Simulation summary

compound  system  theory  remark  σ(E_f) over sites, q = +2 [eV]
an O vacancy holding two H in amorphous InGaZnO4  Fermi level at the conduction band minimum, against ½O2 and ½H2  HSE  a learned potential made the glass; not checked against measurements  0.40